Computed values

monoclinic KSbS<sub>2</sub> in C2/c by r2SCAN+rVV10 → energy of formation -0.9 eV per atom
rhombohedral Hg<sub>4</sub>InAsSe<sub>4</sub> in R3m by r2SCAN+rVV10 → energy of formation -0.3 eV per atom
orthorhombic MgNiFeSnSe<sub>4</sub> in Pmmm by r2SCAN+rVV10 → energy of formation -0.6 eV per atom
monoclinic TiCr<sub>2</sub>Ir<sub>3</sub> in P2/c by r²SCAN → energy of formation -0.5 eV per atom
triclinic Au<sub>2</sub>(O<sub>2</sub>)F<sub>6</sub> in P-1 by r²SCAN → energy of formation -0.9 eV per atom
trigonal Nb<sub>4</sub>Mn<sub>6</sub>BeZn in P-3m1 by r²SCAN → energy of formation -0.1 eV per atom
hcp elemental manganese in P6<sub>3</sub>/mmc, without spin polarization by r²SCAN → energy of formation 0.5 eV per atom [measured: Mn (β, P4332): formation enthalpy = 2 kJ/mol (298 K)]
Ti2RhCu2Ge2Si2 in P4/nmm by r²SCAN → energy of formation -0.5 eV per atom